According to MACE-MPA-0 (machine-learned potential), TiVRh2 [P4/mmm, no. 123] has a formation energy referenced to the P4/mmm phases of TiRh and VRh of 25.23 meV/atom. At the r²SCAN level, TiV3Rh4 [I4/mmm] (remark: doubtful: the cell and its end members may not have kept one structure) shows a formation energy referenced to the P4/mmm phases of TiRh and VRh of 31.53 meV/atom.